FeSi₂₃O₄₇F (P1) by HSE06 -> theoretical band-gap energy 4.50 eV
Ca10NiCr9O36(O2)2 (F222) by r2SCAN+U -> mass density 3.21 g/cc, E_hull (compound itself excluded from the hull) 85 meV/atom
Li₇TlGa₈Te₁₆ (201) (P-4) by r²SCAN -> surface energy 0.35 J m⁻²
CdSnP₂ (R3m) by r2SCAN+rVV10 -> theoretical band-gap energy 0.00 eV [observed: CdSnP2 (chalcopyrite, I-42d): band gap = 1.17 eV]
Sc3Se4 (I4/mmm) by r²SCAN -> magnetic moment 0.00 μB per atom
Si3SbAs2 (C2/m) by r2SCAN+D4 -> volume 25.1 A^3/atom
In₂GaAlSb₄ (110) (I-4) by r²SCAN -> surface energy 0.52 J m⁻²
U₂SbN₂ (I4/mmm) by HSE06 -> theoretical band-gap energy 0.00 eV
V₄Pd₂C₃ (P-3m1) by r²SCAN -> mass density 7.69 g/cc, E_hull (compound itself excluded from the hull) 39 meV/atom, E_coh 6.02 eV per atom, DOS(E_F) 0.62 per eV per atom
Ta₈W₇Au₆ (001) (Fmmm) by the study of adsorption in HSE06 (starting from r2SCAN's structures) -> E_ads(H) from HSE06 -0.12 eV
SrCa₃Lu₈O₁₆ (P-4m2) by r²SCAN -> magnetic moment 0.00 μB per atom
TlLaSe₂ (R-3m) by r2SCAN+rVV10 -> compression modulus 41 GPa
SiO₂ (C2/m) by r2SCAN+rVV10 -> E_form -3.02 eV per atom [observed: SiO2 (alpha, P3121): formation enthalpy = -910.94 kJ/mol, or -3.1471 eV/atom (298 K)]
GaAl₂N₃ (Cmc2₁) by DD-RSH-CAM with spin-orbit coupling -> theoretical DD-RSH-CAM direct–fundamental gap difference E_g,dir − E_g 0.00 eV
Y₂W₂O₇ (I4₁/a) by r2SCAN+U -> largest atom-resolved magnetic moment 0.96 μ_B, magnetic polarization J 0.34 T, lowest energy among non-FM spin configurations, referenced to FM 1 meV per magnetic atom
Y₆Ge₄SiTe (P2₁/m) by r²SCAN -> compression modulus 76 GPa
GaCH₃Te (P312), Zn substitutional on Ga by r2SCAN+rVV10, against HSE06's band edges -> energy of the defect's acceptor level (E_VBM = 0) 0.42 eV, depth of the defect's deepest level from the nearer band edge 0.42 eV, acceptor-related emission peak energy 1.54 eV, classical barrier for nonradiative carrier capture 2.92 eV
KLi₂Ti₄Si₈O₂₄ (001) (P-1) by r²SCAN -> surface energy 0.03 J m⁻²
CrSi2-type TaGe₂ by r²SCAN -> elastic shear modulus 117 GPa, Young's modulus (Y) 284 GPa
NaCu₃Pd₄O₁₂ (Im-3) by r²SCAN -> mass density 6.74 g/cc, E_hull (compound itself excluded from the hull) 26 meV/atom, E_coh 3.82 eV per atom, DOS(E_F) 0.31 per eV per atom
YBi14MoAs8S12 (Cm) by r2SCAN+rVV10 (remark: the magnetic order is undecided) -> largest atom-resolved magnetic moment 1.95 μ_B, magnetic polarization J 0.04 T, lowest energy among non-FM spin configurations, referenced to FM 0.0 meV per magnetic atom
WPt₂ (P6₃/mmc) by r²SCAN -> elastic shear modulus 45.3 GPa, Young's modulus (Y) 129 GPa
BN (P6₃/mmc) by an optimally tuned hybrid (PBE-based) -> theoretical direct–fundamental bandgap difference (optimally tuned hybrid functional) 0.02 eV, tuned fraction of short-range exact exchange 31.4 %, second central moment of the Wannier function used in the tuning procedure 1.33 Å²
V₃W₁₃SnAs (P4mm) by r²SCAN -> theoretical band-gap energy 0.00 eV